* TiN, (001) face, 14.7 Å film: DFT-PBE WF 2.84 eV; vs experiment: TiN (Fm-3m): work function = 4.7 eV
* alpha-quartz GeO2, (0001) face, 11.3 Å film: DFT (LDA) VBM depth below vacuum 8.52 eV
* orthorhombic Ta2O5 (Pbam, no. 55): BLYP theoretical largest energy gap near the Fermi level 2.901 eV, theoretical E_gap (HOMO-LUMO) 2.901 eV; vs experiment: Ta2O5 (phase not stated): band gap = 4.0 eV (approximate)
* trigonal InGaSeTe (P3m1, no. 156): DFT (LDA) (remark: without LO-TO splitting) highest phonon wavenumber at q = 0 (without LO–TO splitting) 259 cm^-1
* rhombohedral Ag2TaNbO6 (R3, no. 146): DFT-PBEsol density 8.116 g/cm^3, avg. NN distance r_NN 2.017 angstrom, cell length a 5.478 angstrom, lattice parameter c 13.83 angstrom, mean Ag–neighbor distance (6 nearest neighbors) 2.562 angstrom
* Ni, (110) face, 9.9 Å film: DFT-PBE avg. NN distance r_NN 2.418 angstrom, film thickness (nucleus to nucleus) 8.502 angstrom, minimum interatomic distance 2.387 angstrom
* monoclinic MoSe2 (P2_1/m, no. 11): r2SCAN+D3(BJ) cell length a 5.926 angstrom, b lattice parameter 3.293 angstrom, lattice parameter c 12.90 angstrom, density 6.720 g/cm^3, avg. NN distance r_NN 2.534 angstrom, β (conventional cell) 94.37 deg; vs experiment: MoSe2 (2H, P63/mmc): density = 6.9 g/cm³
* GeSi4C4Sn (P3m1), neutral Si vacancy (site 3 of 4), 30-atom cell: DFT-PBE mean radial displacement of the defect's first coordination shell (positive outward) 0.276 angstrom, maximum host-atom displacement 0.401 angstrom
* WSeTe, sheet: DFT-r2SCAN cell length a 3.433 angstrom, b lattice parameter 5.923 angstrom, separation of the outermost nuclei along the surface normal 3.751 angstrom
* orthorhombic ordered Sn0.5Si0.5O2 (Cmmm, no. 65), (010) face, 6.4 Å film: PW91 (remark: doubtful: it includes the strain energy of another functional's geometry) surface energy σ 0.84 J/m^2
* orthorhombic InGaAl2As2Sb2 (Fmm2, no. 42): PET-OMat-S (machine-learned potential) bulk modulus B 51 GPa
* GaAl2B2N5 (Cm), Mg substituting for Al (site 1 of 2), 25% Mg: rSCAN theoretical largest energy gap near the Fermi level 3.551 eV, theoretical E_gap (HOMO-LUMO) 0.000 eV
* Hf3CN2 (I4/mmm): DFT-PBE E_form -1.49 eV per atom
* MoSeTe (R3m): DFT-r2SCAN theoretical direct band gap 1.468 eV
* monoclinic Ti6CN5 (P2/m, no. 10): TPSS (remark: doubtful: it includes the strain energy of another functional's geometry) E_form -1.68 eV per atom
* InN, (11-20) face, 3.6 Å film: DFT-PBE VBM depth below vacuum 5.46 eV
* monoclinic NbMo2ReS8 (Pm, no. 6), sheet, 2 layers: rev-vdW-DF2 (remark: doubtful) VBM depth below vacuum 5.23 eV
* orthorhombic GeSi4C (Imm2, no. 44), neutral silicon vacancy defect (Vac_Si) (site 1 of 4), 30-atom cell: DFT-PBE D(E) averaged from about 0.4 eV below to about 0.4 eV above E_F 0.062 states/eV per atom
* trigonal TaWS2Se2 (P3m1, no. 156), neutral sulfur self-interstitial (S_i), 24-atom cell, from the pure elements: rVV10 ΔE_f 1.61 eV
* NbW (Cmmm): r2SCAN+SOC D(E) averaged from about 0.2 eV below to about 0.2 eV above E_F 0.640 states/eV per atom, avg. Fermi velocity v_F 7.150 10⁵ m/s
* PdSe2 (Pa-3), (001) surface, 12.5 Å film: DFT-PBEsol surface energy σ 0.36 J/m^2
* cubic CoSbS (P2_13, no. 198), neutral cobalt vacancy defect (Vac_Co), 24-atom cell, from the pure elements: DFT-PBEsol ΔE_f 2.39 eV
* monoclinic Cr3Se4 (C2/m, no. 12), (001) face, 11.2 Å film: DFT (LDA) D(E) averaged from about 0.2 eV below to about 0.2 eV above E_F 0.492 states/eV per atom, spin polarisation of the electronic states near the Fermi level 39.52 %, highest spin magnetic moment among all atomic sites 3.504 Bohr magnetons
* orthorhombic Ta3TiSi8 (C222, no. 21), neutral tantalum vacancy defect (Vac_Ta) (10-fold site), 24-atom cell, from the pure elements: DFT-PBEsol ΔE_f 3.18 eV